DFT results

crystal; method; net magnetization [μ_B/atom]
kesterite Cu₂ZnSiTe₄; HSE06 hybrid DFT; 0.00